r2SCAN on HSE06 geometries predicts that B on Ga's site next to Be on Ga's site in wurtzite GaN in P63mc (charge 0, spin 1/2, about Cs symmetry, nucleus: B with 4 N at 1.60 to 1.67 Å, part of the defect, 1.6 Å from the atom with the most spin) has a C_Q(¹¹B) of 0.30 MHz and a Voronoi atomic spin population ρ of -0.016 electrons.
HSE06 predicts that a B antisite on the N site in zincblende boron nitride (charge +1, spin 1/2, about Cs symmetry, nucleus: B with 3 N at 1.52 to 1.54 Å and 1 B at 1.73 Å, 1.73 Å from the atom with the most spin) (remark: the ground state is unsure) has a C_Q(¹¹B) of 0.87 MHz, a quadrupolar asymmetry parameter η_Q of 0.38, a Voronoi atomic spin population ρ of 0.224 electrons, a N_s↑ − N_s↓ in the atom's PAW sphere of 0.018 electrons and a N_p↑ − N_p↓ in the atom's PAW sphere of 0.157 electrons.